thorium nitride (Th2N) [No. 166] by r2SCAN (remark: the magnetic order is undecided) → net moment 0.24 μB per atom
thallium silver cadmium sulfide (TlAgCd2S4) [No. 31] by r2SCAN+rVV10 → net moment 0.00 μB per atom
RuScBa3AsO4 [No. 129] by PBEsol → net moment 0.00 μB per atom
iridium oxide (Ir3O7) [No. 2] by r2SCAN (remark: the magnetic order is undecided) → net moment 0.06 μB per atom
Rb2InGaTe4 [I-42m] by r2SCAN+rVV10 → net moment 0.00 μB per atom
lanthanum copper phosphide (LaCu4P2) [No. 166] by LDA → net moment 0.00 μB per atom
IrFeTa2GeSb [No. 31] by r2SCAN+rVV10 → net moment 0.00 μB per atom
zirconium tin nitride (Zr3Sn2N2) [No. 166] by r2SCAN → net moment 0.00 μB per atom